tetragonal FeNi7 (space group I4/mmm), neutral H(i) center, 32-atom supercell; DFT-r2SCAN; density of electronic states g(E) within roughly 0.4 eV on either side of the Fermi level 0.846 states/eV per atom; M_tot per cell 30.61 Bohr magnetons; maximum local spin moment 3.081 Bohr magnetons
hexagonal CrNi7 (space group P-6m2), Ag(Ni) center (site 1 of 3), site fraction 1/21; DFT-PBEsol (remark: doubtful); M_tot per cell 2.408 Bohr magnetons